DFT results

According to r2SCAN, Zr8O3N2 (C2/m) has a phonon-limited resistivity at 300 K along the best direction in r2SCAN, with any correction for spin-orbit coupling of 83.78 μΩ cm.

According to r²SCAN, of the electrons alone, at long wavelengths, olivine-type LiInSiO4 has a birefringence of 0.034 and a refractive index of 1.769.

At the r2SCAN level, ScInS3 (R3c) shows an energy of formation of -1.4 eV per atom.

According to HSE06, Pb2SnO4 (P42/mbc) has a theoretical least direct gap of 3.32 eV, a density of 8.01 g/cm³ and an energy above competing phases of -18 meV/atom.

According to r²SCAN+rVV10, rock-salt KCl (Fm-3m) has a net moment of 0.0 μB per atom.

At the HSE06 level, Cu2TeS (P-4m2) shows a net moment of 0.0 μB per atom.

At the r²SCANh level, scheelite-type zirconium orthogermanate shows an electronic permittivity of 4.31, a lowest optical vibration at Γ of 173 cm⁻¹ and a highest vibration at Γ, with the longitudinal shift of 850 cm⁻¹.

At the r2SCAN level, Sr3Cu4Zn4 (1 2 1) (Immm) shows a surface energy of 0.7 J/m².